Within vdW-DF-cx, MgSn3Zn2O6 (P3m1) is found to have an average electron effective mass of 0.57 m_0.
M'-YTaO4 (ε_biax = +2% in the (010) plane, all other strains zero) was studied in LDA (remark: doubtful: the result may have an error that comes from the set-up or the analysis), where its average electron effective mass equals 1.86 m_0.
Within PBE, YGa2BN4 (P3m1) is found to have an average electron effective mass of 0.22 m_0.
Within PBE, PbSiP2 (R3m) (remark: doubtful: the gap is so narrow that the bands may be inverted) is found to have an average electron effective mass of 0.32 m_0.
Within r2SCAN, CaSO4 (F-43m) (-2% strain applied along the [111] axis) is found to have an average electron effective mass of 0.71 m_0.
Pb2SnTiO6 (P4/mmm) was studied in PBEsol (remark: doubtful), where its average electron effective mass equals 0.71 m_0.
Within r2SCAN, CdPbO2 (P21/m) is found to have an average electron effective mass of 0.38 m_0.
LaBiAl2O6 (P4/mmm) was studied in PBEsol, where its average electron effective mass equals 0.40 m_0.
Within PBE, a sheet of ZrSe2 is found to have an average electron effective mass of 0.37 m_0.
Within PBE+D3(BJ), LiSbO2 (P3m1) (at 2 GPa) (remark: doubtful) is found to have an average electron effective mass of 1.68 m_0.
SiGe (R3m) ((11-20) biaxial strain, ε = -0.5%) was studied in r2SCAN (remark: doubtful), where its average electron effective mass equals 0.28 m_0.
Within PBE+D3(BJ), In4Al2P5Sb (Pm) (remark: doubtful: the gap is so narrow that the bands may be inverted) is found to have an average electron effective mass of 0.08 m_0.